{"compound": "intermediate of the gas-phase ligand exchange Co(EtCp)2 + AlH3 → CoH(EtCp) + AlH2(EtCp)", "system": "doublet, old and new bonds simultaneously present", "method": "ωB97X-D3(BJ)", "S_rel (298 K, 1 bar, separated reactants as zero) [J/(mol K)]": -141.0, "r(Co–Al) for the extra bond linking the two reactants [Å]": 2.57, "Mayer bond order of the additional Co–Al bond between the two reactants": 0.32, "Σq_Hirshfeld (atoms of reactant 1) [e]": 0.15, "spin density summed over the first reactant's atoms": 1.00}
{"compound": "pre-reactive complex for gas-phase ligand exchange between YCl3 and SiH2I2 to form YCl2I and SiH2ClI", "system": "spin multiplicity 1", "method": "ωB97X-D3(BJ)", "S_rel (298 K, 1 bar, separated reactants as zero) [J/(mol K)]": -168.0, "r(Y–I) for the extra bond linking the two reactants [Å]": 3.14, "Mayer bond order of the additional Y–I bond between the two reactants": 0.30, "Σq_Hirshfeld (atoms of reactant 1) [e]": -0.45}